{"compound": "C4Ta3Zr", "space_group": "No. 12", "method": "PET-OMAD-S (machine-learned potential)", "volume [Å³ per atom]": 11}
{"compound": "LiIr2AgO6", "space_group": "R3", "system": "+1% uniaxial strain along [11-20]", "method": "PBEsol", "volume [Å³ per atom]": 11}